DFT results

formula, symmetry, theory, remark, median energy of optical transitions [eV]
Na₂LiBiO₄, No. 69, DD-r2SCANH, -, 8.455
SnPb5S3Te3, Cm, DFT (r2SCAN), -, 2.722
Na2Li2HfO4, P-1, DFT (PBEsol), doubtful: it relaxed to a cell whose proportions differ from the given one's by over 8%, 8.325
Bi₂OS₂, No. 129, r2SCAN+D3(BJ), -, 3.351
PtSbAs, P213, DFT (r2SCAN), -, 2.415
ordered In₀.₂Al₀.₂Ga₀.₆Sb, No. 8, r2SCANh, -, 3.855
KHS, No. 26, GW (G0W0 from HSE06), -, 11.42
ordered MgGa₀.₅Al₁.₅O₄, No. 160, BEEF-vdW, -, 12.08